Simulation summary

Formula, Space group, System, Method, Work function φ [eV]
Ta5W4, I4/mmm, (112) surface, DFT (r2SCAN), 4.5
Ta₄GaSi, "I422, #97", (332) slab, DFT (r2SCAN), 4.4
UNiAs₂, "P4/nmm, #129", (102) slab, DFT (r2SCAN), 3.8
BaW₂O₆, "Cmcm, #63", (110) slab, DFT (r2SCAN), 2.4
Ag₄Zn₃Al₂, "P1̄, #2", (001) slab, DFT (r2SCAN), 4.5
MnPdO4, Cmmm, (100) surface, DFT (r2SCAN), 7.1
MoZn₃, "Pm3̄m, #221", (111) slab, DFT (r2SCAN), 4.6
CaLa₂Sb₂, "I4/mmm, #139", (112) slab, r2SCAN+rVV10, 3.2
CoBe4, I4/m, "(121) surface, no spin", DFT (r2SCAN), 5.2
Y₄Mg₃Ir₂, "P2/m, #10", (102̄) slab, DFT (LDA), 3.2
Ir₆Al₂B, "Fm3̄m, #225", (111) slab, DFT (r2SCAN), 5.4
Co₆Ge₂B, "Amm2, #38", (010) slab, DFT (r2SCAN), 4.7